DFT results

r²SCAN gives half-Heusler ZrNiPb a relative total energy ΔE of the ZrBeSi-type polymorph of 270 meV/atom.

r²SCAN gives YRhTe in No. 216 a relative total energy ΔE of the ZrBeSi-type polymorph of 149 meV/atom.

r²SCAN gives gamma-MgAgSb a relative total energy ΔE of the ZrBeSi-type polymorph of 190 meV/atom.

r²SCAN gives half-Heusler TiCoSb in F-43m a relative total energy ΔE of the ZrBeSi-type polymorph of 349 meV/atom.